Formula; Method; Remark; 0 K dissociation energy [eV]
reaction Fe(CO)4⁺(g) → Fe(CO)3(g) + CO⁺(g); ωB97M-V//ωB97X-D3(BJ); "not checked against measurements; unsure, as CCSD(T) disagrees; a ground state's spin is unsure"; 8.52
gas-phase dissociation GeH(OMe)3⁺ → GeH(OMe)2⁺ + OCH3; ωB97M-V//ωB97X-D3(BJ); not checked against measurements; 1.41